crystal & space group & method & result \\
\hline
monoclinic ScAl$_3$N$_4$ & Cm, monoclinic & DFT (r2SCAN) & crystallographic density D$_x$ 3.33 g/cc; E$_{hull}$ (compound itself excluded from the hull) 157 meV per atom; cohesive energy E$_c$ 5.86 eV per atom \\
hexagonal Ti$_3$W$_2$B$_4$C$_3$ & P$\bar{6}$m2, hexagonal & DFT (r2SCAN) & E$_f$ -0.66 eV per atom \\